DFT results

Fm-3m ScN(100)/Fm-3m SnF<sub>3</sub>(100) heterostructure
functional: r2SCAN+rVV10 with HSE06 band edges
valence offset (film less substrate): 2.40 eV
conduction offset (film less substrate): -0.646 eV